Calculated properties

Crystal & Space group & Case & Functional & Remark & Result \\
\hline
bilayer of GaSe-type Ga2SeTe (Se-Ga-Ga-Te from the bottom) sliding from AbbA BccB to AbbA CaaC stacking & - & stacking sequence read from the bottom up, capital letters denote anions & rev-vdW-DF2 & not checked against measurements & lattice constant set equal to that of the freestanding monolayer 3.945 Å; change in electrostatic potential difference across the slab (vacuum above minus vacuum below) 62.0 mV; 2D ferroelectric polarization (half the magnitude of the out-of-plane dipole change per area on switching) 0.275 pC/m \\
amorphous Ga2O3 & - & Ga atom (neighbours O at 1.89 and 1.92 Å; H at 1.58 Å; nearest metal Ga at 3.03 Å; 1.2 Å from the defect) with the most spin in its sphere at an O vacancy with one H 2.1 Å away (charge 0; as H on metal; the missing O was bonded to 2 Ga; the metals nearest to the vacant site are Ga at 1.2 Å, Ga at 2.2 Å, Ga at 3.2 Å, Ga at 3.5 Å and Ga at 3.5 Å) & r²SCAN & not checked against measurements; a learned potential made the glass; this method's Ga and In couplings were 30 to 70% too small in two measured radicals; the isotropic part lacks core polarization; this form is never the stable one in HSE06 & ⁶⁹Ga Fermi-contact hyperfine constant 1499 MHz; principal hyperfine parameter A_ii(⁶⁹Ga), smallest by absolute value 1396 MHz; ⁶⁹Ga hyperfine tensor eigenvalue of second-largest magnitude 1403 MHz; ⁶⁹Ga HFC tensor principal value of greatest magnitude 1698 MHz \\
monoclinic HfO2 & P21/c & Al on Hf's site next to Nb on Hf's site, in its lowest form at each charge & r²SCAN & its two charges lie on unlike sites or axes; not checked against measurements & (-/0) acceptor level above the valence band 3.48 eV; d(E_T − E_V)/dp, 0/-1 level 18 meV/GPa; pressure coefficient of the depth of the (0/-1) charge transition level below the conduction band edge -13 meV/GPa \\
tetragonal strontium titanium oxide & - & aluminum replacing titanium, overall spin moment 2 μB when the defect charge is +1, 1 μB when it is 0 & HSE06 & one charge is never the lowest (negative U); depends on the cell's size; may include a distortion of the host itself & mass-weighted atomic displacement between the relaxed +1 and 0 charge states 3.10 amu^½ Å; maximum atomic displacement between charge states +1 and 0 0.21 Å \\
CH3OH adsorbed on Mo(321) precovered with 1.2 PhEt per nm² & - & 1.67 nm² cell, PhEt: ethylbenzene & rev-vdW-DF2 & - & total net Bader charge summed over the adsorbate atoms -0.08 e; ΔΦ (after minus before adsorption) -0.16 eV; highest harmonic vibrational frequency of the adsorbate 3113 cm⁻¹ \\
Si(111) covered with hydrogen except at the reacting site & - & band of the Si-Cl stretch of Cl bonded to Si (one mode per cell) at the reacting site after the step SiHCl3(g) → SiHCl2* + Cl* (at two neighbouring top atoms (bare Si and bare Si)), simulation cell of 1.2 nm² & GGA-PBEsol & not checked against measurements; the product may have lower forms; rough, from few k-points & in-plane infrared intensity I_x + I_y per cell 1.2 km/mol \\
the reaction SiH4* → SiH3* + H* on Ni/Si-terminated NiSi(111) precovered with 1.9 dmap per nm² & - & 1.54 nm² cell, dmap: 1-dimethylamino-2-propoxide & harmonic transition-state theory on optB88-vdW//rev-vdW-DF2 & the same calculation in rev-vdW-DF2 missed its lab check on clean surfaces' barriers; an adsorbed state may be short-lived; the layer has a lower arrangement that the search missed & log10 of the forward rate constant in s⁻¹ at 200 °C 7.8; log10 of the forward rate constant in s⁻¹ at 300 °C 8.6; log10 of the forward rate constant in s⁻¹ at 400 °C 9.2 \\
the aqueous cleavage of the Zr-O bond of Zr(OH)3-OZr(OH)3 (a cluster model of ZrO2) by HO2⁻ (keeping its O-O bond) & - & 3 further explicit waters, etchant at 1 mol/L, a second alternative to the lowest path found, a path on which the metal first binds the new group & ωB97M-V/SMD//B3LYP-D4 & this method missed its lab check; the metal has fewer neighbors than in many solids, so may react far more easily than its film; the metal may hold too few waters; ωB97M-V's barriers on metals are below measured ones; forms with a further bridge, which can be much lower, were left out & Δ‡G at 25 °C (greatest increase from the reactants or any preceding local minimum) 42.8 kJ mol⁻¹ \\
gaseous PtH(SiHCl2)(CH3)2(CO) & - & - & ωB97X-D3(BJ) & - & permanent electric dipole moment (μ) 1.84 D \\
a-In–Ga–Zn–O with cation ratio In:Ga:Zn = 5:1:3 & - & Zn atom (bonded to 3 O and 1 H; to 4 O without the defect; 1.72 Å from the defect) at an O vacancy holding one H (charge -1; as H on metal; the missing O was bonded to 2 In and 2 Zn; nearest metals In at 1.7 Å, In at 2.0 Å, Zn at 2.3 Å, Zn at 2.9 Å and Ga at 3.6 Å) & r²SCAN & not checked against measurements; a learned potential made the glass; it may ionize in a larger cell; metals trap two of the electrons, and in HSE06 such forms are almost never as stable as charge +1; without the cell's charged background, about 0.2 eV higher per unit of positive charge; with the core hole its sign may differ & Zn 1s BE shift (initial state only) vs. mean Zn BE of the defect-free film 0.40 eV; initial-state Zn 1s core-level binding energy shift relative to the same atom in the defect-free structure 0.06 eV \\
a-In–Ga–Zn–O with cation ratio In:Ga:Zn = 2:1:1 & - & Ga atom (bonded to 4 O; 3.73 Å from the defect) at an O vacancy holding one H (charge -1; as H on metal; the missing O was bonded to 3 In and 1 Zn; nearest metals Zn at 1.7 Å, In at 1.9 Å, In at 2.0 Å, In at 2.4 Å and Ga at 3.7 Å) & r²SCAN & not checked against measurements; a learned potential made the glass; it may ionize in a larger cell; metals trap two of the electrons, and in HSE06 such forms are almost never as stable as charge +1; without the cell's charged background, about 0.2 eV higher per unit of positive charge; with the core hole its sign may differ & Ga 1s BE shift (initial state only) vs. mean Ga BE of the defect-free film -0.51 eV; initial-state Ga 1s core-level binding energy shift relative to the same atom in the defect-free structure -0.12 eV \\
non-crystalline In-Zn oxide of metal composition In:Zn = 5:1 & - & In atom (bonded to 5 O at 2.06 to 2.23 Å), defect-free, melt-quenched sample 7 & r²SCAN & such values missed their lab check, which had only other elements; a learned potential made the glass & nuclear quadrupole interaction constant C_Q(¹¹⁵In) 182 MHz; asymmetry parameter of the nuclear quadrupole interaction 0.19 \\
amorphous SiO2 with 4.1 OH/nm² & - & band of the bend of OH bonded to Si (mixed with the motion of the slab's own bonds; the 3rd highest in wavenumber of 3 such; one mode per cell) at the reacting site before the step O-H* + Hf(NEtMe)4 → O-Hf(NEtMe)3* + HNEtMe, simulation cell of 1.5 nm² & GGA-PBEsol & not checked against measurements; one small patch, and a learned potential made the glass; less sure, as it couples to atoms that were held & per-cell infrared absorption intensity for light polarized normal to the surface 14 km/mol \\
Ir(111) slab with a p(2×2) array of O adatoms in threefold fcc positions (¼ monolayer) & - & surface O atom (bonded to Ir, and to Si of the adsorbate; 0.8 Å above the adsorbate-free surface's top heavy atom) beside reacted SiBr4 (split into Br2Si (on Ir and O) and 2 × Br (on Ir)), at a coverage of 0.98/nm² & r2SCAN on r2SCAN+rVV10 geometries & other products may be lower & ground-state QTAIM charge of O -1.28 e; net Bader charge of the core-ionized oxygen atom, core-hole charge included -0.84 e \\
Zr-N bond breaking by aqueous HCl etchant on surface-oxidized Zr nitride (surface cluster model ZrF3-NH2) & - & 3 additional explicit water molecules, 1 M preassociated etchant, incoming ligand binds to the metal first & PBE0-D3(BJ)/SMD//B3LYP-D4 & this method missed its lab check; the change with temperature is unreliable; the metal has fewer neighbors than in many solids, so may react far more easily than its film; the metal may hold too few waters; ωB97M-V's barriers on metals are below measured ones & lg(k/s⁻¹) per bond from Eyring theory at 80 °C and c(preassociated etchant) = 1 mol/L 5.8 \\
ordered Hf0.5Zr0.5O2 & P21 & silver replacing zirconium, ordered alloy & HSE06 & - & 300 K emission peak width (FWHM) for capture of a CBM electron by the -2 charge state 0.67 eV \\
Al(111) (clean surface) & - & ordered monolayer of the phosphonic acid C6H7O3P (R-PO(OH)2 → RPO3H* + ½ H2, R = phenyl), surface density 4.84 molecules per nm², 2 in each cell & rev-vdW-DF2 & this kind of calculation missed its lab check; such changes were mostly too negative; a thicker slab binds a little more weakly & work function change upon coating -1.99 eV \\
surface reaction SiH2F2* → SiH2F* + F* over ZrSi2(021), Si-terminated, axes c < a < b & - & - & rev-vdW-DF2 & this method missed its lab check; DFT didn't follow the whole path & activation energy from the adsorbed reactant 0.35 eV; energy of the activated complex relative to the reactant in the gas phase 0.01 eV \\
gas-phase abstraction Al(CH3CH(CH3)O)(CH3)2 + Cl → Al(CH3CH(CH3)O)(CH2)(CH3) + HCl & - & - & PW6B95-D3(BJ)//ωB97X-D3(BJ) & the same calculation in ωB97M-V missed its lab check on activation energies; the saddle lies below the separated products & enthalpy of the doublet transition state relative to the separated reactants at 298 K -37.4 kJ mol⁻¹ \\
non-crystalline In-Zn oxide of metal composition In:Zn = 1:1 & - & In atom (bonded to 5 O; 3.76 Å from the defect) at an O vacancy (charge 0; the missing O was bonded to 1 In and 3 Zn; nearest metals In at 1.5 Å, Zn at 1.9 Å, Zn at 2.2 Å, Zn at 2.9 Å and Zn at 3.3 Å) & r²SCAN & not checked against measurements; a learned potential made the glass; with the core hole its sign may differ & In 1s BE shift (initial state only) vs. mean In BE of the defect-free film -0.26 eV; initial-state In 1s core-level binding energy shift relative to the same atom in the defect-free structure -0.25 eV \\
a-InGaZnO4 at a low density of 5.24 g/cm³ & - & O atom (neighbours Zn at 1.92 Å (which has 4 O), Zn at 2.00 Å (4 O), In at 2.21 Å (5 O), In at 2.23 Å (6 O)), melt-quench model no. 5, without defects, 1 eV smearing, energy calibration from the experimental ZnO peak position & r2SCAN with a full core hole & such values missed their lab check; a learned potential made the glass & O K-edge XANES onset energy at σ = 0.25 Mb 532.23 eV; O K-edge XAS centroid (528–548 eV) 538.52 eV; O K-edge XANES peak energy (peak 1 of 2) 534.0 eV; energy of the 2nd of 2 maxima in the oxygen K-edge X-ray absorption spectrum 538.7 eV \\
an intermediate of the gas-phase protolysis Ir(hfac)(CO)2 + HI → IrI(CO)2 + Hhfac & - & singlet, whose only reacting bonds are the old Ir-O and the new Ir-I; Hhfac: hexafluoroacetylacetone (enol), hfac: hexafluoroacetylacetonate & ωB97M-V//ωB97X-D3(BJ) & not checked against measurements & H_rel (298 K, separated reactants as zero) -73.9 kJ mol⁻¹ \\
hexagonal La2O3 & P-3m1 & Si on La's site next to a vacancy of La, charge -2, C1 but nearly Cs symmetry, local vibrational mode: the highest of 5, mainly a stretch of O-Si & PBEsol at r2SCAN's lattice & its lab check passed, but had no case like this & harm. freq. 849 cm⁻¹ \\
wurtzite gallium(III) nitride & P63mc & pair made of a nitrogen-site vacancy and boron replacing gallium, charge +3, Cs symmetry, atom: the defect's B, with 3 N as neighbours & r²SCAN & - & maximum eigenvalue of the atom's 3×3 on-site Hessian block (all other atoms frozen) 27.4 eV/Å²; intermediate principal value of the onsite force-constant tensor Φ_ii (all other atoms clamped) 26.0 eV/Å²; on-site IFC (softest axis, other atoms fixed) 18.0 eV/Å² \\
half-reaction [GeF2(OH)2(H2O)2](aq) + 2 e⁻ ⇌ [GeOF2]²⁻(aq) + 3 H2O & - & - & ωB97M-V/SMD//B3LYP-D4 with 12 explicit outer waters & the method's mean absolute error on like measurements is 0.19 V & standard reduction potential on the SHE scale -0.73 V \\
one Ru atom filling a single Si vacancy 0.4 Å beneath the Sc-terminated (010) facet of ScSi & - & b > a > c & rev-vdW-DF2 & this method missed its lab check on pure metals; reference state: run without spin, though it may be magnetic & segregation energy relative to the equivalent site 5.4 Å below the surface (negative if this site is favored) -0.21 eV \\
a shorted capacitor of polar (Pca21) ZrO2 (001) between W(110) electrodes & - & 8 cation planes thick, bcc W strained to fit the film, abrupt single-domain model, polarization counted from cubic fluorite, with 1/2 O removed for each outermost cation at its top interface, polarized toward the top interface & PBEsol on r2SCAN+rVV10 geometries & not checked against measurements; includes any change in the interface's reconstruction & uncorrected oxygen removal energy at the stoichiometric interface with respect to O2 at 0 K 4.43 eV per O removed \\
H interstitial in amorphous In-Sn-O (In:Sn = 9:1) & - & sample mean & HISS + transition-state theory with r2SCAN prefactors & a learned potential made the glass; the activation energy is too high, to judge by measurements on In-Ga-Zn oxides & diffusion activation energy of the defect (charge state +1, 100–400 °C) 1.26 eV \\
rutile (titania) & - & pair made of a hydrogen interstitial and magnesium replacing titanium, charge 0, spin 1/2, about C1 symmetry, nucleus: O with 3 Ti at 1.93 to 1.98 Å, 2.69 Å from the atom with the most spin & r2SCAN on HSE06 geometries & this charge is never the stable one; in a test radical the isotropic part was over 25% off the all-electron value & isotropic ¹⁷O HFCC -5.46 MHz; ¹⁷O dipolar hyperfine coupling T (A∥ = a_iso + 2T) -5.27 MHz \\
alpha-aluminium oxide & - & lead replacing aluminum, charge 0, spin 1/2, about C3 symmetry, nucleus: O with 4 Al at 1.81 to 2.01 Å, 4.21 Å from the atom with the most spin, mean of 3 alike & DD-PBE0 on HSE06 geometries & the sign means little, as η is near 1 & C_Q(¹⁷O) -2.24 MHz \\
reaction Ru(cyclo[C(C(CH3)2)CHCHC(CH3)CHCH])(chd)* → Ru(chd)* + cyclo[C(C(CH3)2)CHCHC(CH3)CHCH]* on Ru(10-11) & - & chd: 1,3-cyclohexadiene & r2SCAN+rVV10//rev-vdW-DF2 & the same calculation in rev-vdW-DF2 missed its lab check; an adsorbate's ring lies on the surface, and has nearly left its metal; the saddle has no imaginary mode on a rigid slab; the barrier may be too low, as DFT didn't follow the whole path & activation energy from the adsorbed reactant 0.65 eV \\
a-HfO2/a-Al2O3 stack & - & O atom (bonded to 3 Al at 1.80 to 1.82 Å; 2.4 Å from the defect's centre; 3.9 Å into the amorphous Al2O3 from the other interface) at an O vacancy (charge 0; 5.1 Å into the amorphous Al2O3 from the interface) in a stack & HSE06 ΔSCF & atoms' shifts narrowly missed their lab check; one small model of the interface & ΔBE(O 1s) vs. the interior mean of defect-free amorphous Al2O3 0.02 eV \\